Calculated properties

1. α-cristobalite SiO₂(101) slab bearing 4.9 single silanols (≡Si-OH) per square nanometer of surface, band of the symmetric Si-C stretch of CH3 bonded to Si (mixed with the symmetric Si-O stretch of O bonded to two Si; one mode per cell) at the reacting site before the step O-SiMe3* + WF6 → O-WF5* + SiMe3F (earlier: SiMe3(NMe2) binds at O-H and loses NMe2 as HNMe2), lateral cell size 1.6 nm²: rev-vdW-DF2 (remark: not checked against measurements; less sure, as it couples to atoms that were held) IR band intensity per simulation cell (electric field along the surface normal) 4.6 km/mol